Calculated properties

| crystal | system | theory | remark | energy with respect to the mean of the two adjacent charge states (positive means this state is never stable) [eV] |
|---|---|---|---|---|
| amorphous InGaZnO4 of low density (4.75 g/cm³) | O vacancy holding one H (charge 0; as H on metal; the missing O was bonded to 3 In; nearest metals In at 1.8 Å, In at 2.0 Å, In at 2.2 Å, Zn at 3.1 Å and Zn at 3.3 Å) | HSE06 | not checked against measurements; a learned potential made the glass; it may ionize in a larger cell | 0.57 |